Calculated properties

Ga5AlPSb5 (P1, #1), Se-on-Sb substitution (Se_Sb) (site 5 of 5), 1 in 10
functional: MS1
remark: doubtful: it includes the strain energy of another functional's geometry
substitution energy E_sub: -0.34 eV

Ni5Al intermetallic (P-62m, #189), (10-10) facet, 7.4 Å film
functional: r²SCAN
mean distance to the closest neighbouring atom: 2.395 angstrom
film thickness measured between the outermost atomic centers: 6.044 angstrom
separation of the closest pair of atoms: 2.382 angstrom

Nb5Ir7 (Pmm2), Ag substituting for Ir (site 5 of 5), 1 in 14
functional: HSE06
substitution energy E_sub: 1.99 eV

gamma′-TaCo3
functional: PBEsol+DMFT
largest lasting magnetic moment of any d shell in the paramagnetic regime: 0.217 μB
largest instantaneous d-shell magnetic moment: 1.439 μB

RhCo2 intermetallic (P4/nmm, #129), (101) facet, 10.0 Å film
functional: GGA-PBEsol
mean distance to the closest neighbouring atom: 2.431 angstrom
film thickness measured between the outermost atomic centers: 9.247 angstrom
separation of the closest pair of atoms: 2.339 angstrom

TiSi5C6 (R3, #146)
functional: r²SCAN
computed largest gap near EF: 1.996 eV
computed E_LUMO − E_HOMO: 1.996 eV

aluminum gallium sulfide AlGaS3 (Cc, #9)
functional: SevenNet-0 (machine-learned potential)
shear sound speed (polycrystalline): 2.424 km s⁻¹
Debye temperature ΘD from the average sound velocity: 273.9 K

vanadium silver telluride V4AgTe8 (I-4m2, #119), neutral Ag on the Te site (Ag_Te) (4-fold site), 26-atom cell
functional: GGA-PBEsol
DOS within ~0.4 eV of EF: 0.588 states/eV per atom
spin polarization ratio near the Fermi energy: 15.68 %
net spin magnetisation per cell: 12.08 μB
maximum site-projected spin moment: 1.617 μB

scandium palladium germanide ScPd7Ge2, (100) surface slab, about 8 Å thick (on the ordered crystal's own axes), with Cu for the outermost Pd
functional: GGA-PBEsol
remark: doubtful: the cells may differ in a second way, such as a distortion that only some of them made, so their differences needn't come from the stated change
DOS within ~0.2 eV of EF: 0.436 states/eV per atom

BaRh2Zn intermetallic (R-3m, #166), (11-20) facet, 11.1 Å film
functional: r²SCAN
E_surf: 1.14 J/m2

ordered Ag2Te0.5Se2.5 (I4/m, #87), Bi-on-Se substitution (Bi_Se) (next to 5 Ag and 1 Te), 1 in 15
functional: r²SCAN
DOS within ~0.4 eV of EF: 0.414 states/eV per atom

YCu2Zn intermetallic (Pnma, #62), (100) facet, 6.8 Å film
functional: HSE12+SOC
computed energy gap: 0.00 eV

Sc4IrCu2Zn (R-3m), (10-10) surface, 5.3 Å film
functional: r²SCAN
mean distance to the closest neighbouring atom: 2.633 angstrom
film thickness measured between the outermost atomic centers: 4.214 angstrom
separation of the closest pair of atoms: 2.541 angstrom

Sc2NO(001) surface (C2/c, #15), 8.9 Å film
functional: HSE06
work function φ: 1.67 eV

VAu6Cu (Pmmm)
functional: r²SCAN
unit cell dimension a: 4.060 angstrom
unit-cell edge length b: 4.063 angstrom
lattice constant c: 8.061 angstrom

barium gadolinium oxide BaGdO3 (R-3c, #167), (10-10) facet, 7.1 Å film
functional: MACE-MPA-0 (machine-learned potential)
E_surf: 0.98 J/m2

Ga2Al5As4Sb3 (R3m), neutral Sb vacancy (site 3 of 3), 42-atom cell
functional: GGA-PBEsol
remark: doubtful: it relaxed to a cell whose proportions differ from the given one's by over 8%
net spin magnetisation per cell: 0.556 μB
maximum site-projected spin moment: 0.038 μB

WIr7 (Fm-3m), neutral Ir vacancy (next to 10 Ir and 2 W), 32-atom cell, Ir-rich
functional: SevenNet-l3i5 (machine-learned potential)
E_form: 1.65 eV

Ti4N2PSb (P-6m2, #187)
functional: r²SCAN
DOS within ~0.4 eV of EF: 0.521 states/eV per atom

Nb5Ru intermetallic (P4/mmm, #123), (110) facet, 4.5 Å film
functional: GGA-PBEsol
work function φ: 4.36 eV

anti-CdI2-type tantalum hemicarbide
functional: HSE12s
computed energy gap: 0.00 eV
expt.: band gap 0 eV (a metal, no gap)

potassium sodium vanadium oxide KNa2VO4 (I-42m, #121), (100) facet, 8.6 Å film
functional: r2SCAN+rVV10
ionisation energy: 6.49 eV

Ga4AlN2As3(11-20) surface (R3m, #160), 5.5 Å film
functional: HISS
E_vac − E_CBM: 4.18 eV

Ti2Ga5 intermetallic (P4/mbm, #127), (100) facet, 4.5 Å film
functional: r²SCAN
work function φ: 3.87 eV